Calculated properties

Q: What does GGA-PBE give for orthorhombic C₂GeRe₄SiY₂ [Amm2] ((001) in-plane biaxial strain of +1.6%)?
A: The d_max from Y to its first coordination shell is 3.424 angstrom and the out-of-plane strain ε⊥ for the (001) orientation is -1.316 %.

Task: estimate the LDA result for Pd2Au3 [P4/mmm].
Answer: volume 15.7 Å³ per atom

Task: estimate the GGA-PBEsol result for InGa3Al2P6 [P-4m2].
Answer: elastic constant C13 61.08 GPa, elastic constant C33 124.2 GPa, elastic constant C44 58.84 GPa, Poisson's ratio (Hill) 0.264, HV (empirical estimate) 6.950 GPa and aggregate compressional wave velocity VP 6.221 km/s

Q: What does MACE-MPA-0 (machine-learned potential) give for trigonal AsLi₂MgO₈PSr [P3]?
A: The E_form is -2.49 eV per atom.

Task: estimate the GGA-PBEsol result for tetragonal AsGa₃Sb₂ [I-4m2] (+1.2% axial strain in the [001] direction) (remark: without LO-TO splitting).
Answer: highest-frequency Γ mode without LO–TO splitting 237 1/cm

Q: What does PBE+D3(BJ) give for HfSnCl8 [P2] (-1.5% uniaxial strain along [100]) (remark: doubtful)?
A: The directionally averaged hole effective mass (harmonic mean) is 2.518 mₑ.

Task: estimate the GGA-PBE result for hcp Ir.
Answer: frequency of the lowest Γ-point optical mode (negative values denote imaginary frequencies) 123.6 1/cm

Q: What does PET-OMat-S (machine-learned potential) give for Fe2WMoO8 [P2]?
A: The frequency of the lowest Γ-point optical mode (negative values denote imaginary frequencies) is 104.1 1/cm.

Q: What does LDA give for orthorhombic S₄SeSn₅ [Immm]?
A: The volume is 23.6 Å³ per atom.

Q: What does r²SCAN give for rhombohedral Ba₃O₆W [R-3] ((0001) in-plane biaxial strain of +1.6%)?
A: The out-of-plane strain ε⊥ for the (0001) orientation is -2.002 %.

Q: What does optB88-vdW give for L10 MnPt (remark: not the ground state)?
A: The D(E) averaged from about 0.2 eV below to about 0.2 eV above EF is 0.506 states/eV per atom, the average Fermi velocity is 5.297 10⁵ m/s, the degree of spin polarisation around EF is -33.73 % and the maximum local spin moment is 3.792 μ_B.
As measured, MnPt (P4/mmm) has an ordered moment of 4.3 μB (tetragonal, for Mn, 290 K).

Q: What does PBE+D3(BJ) give for orthorhombic AuBiBr₄ [Cmmm] (remark: without LO-TO splitting)?
A: The highest-frequency Γ mode without LO–TO splitting is 173 1/cm.